Computed values

| Compound | Symmetry | Case | Functional | Remark | Result |
|---|---|---|---|---|---|
| AlVO4 | Pnc2 | neutral Al-on-vanadium antisite defect, vs. pure elements, 24 atoms/cell | r2SCAN+rVV10 | doubtful: it includes the strain energy of another functional's geometry | formation energy 2.34 eV |
| LiSrBi | P4/nmm | - | r2SCAN meta-GGA | - | bulk modulus 32 GPa |
| Sr2MgCu3As4 | C222 | - | MGGAC | - | density of states within about 0.4 eV of the Fermi level 0.123 states/eV per atom |
| InGa2P2Sb | Imm2 | (010) surface, 6.2 Å film | optB88-vdW | - | work function 4.71 eV |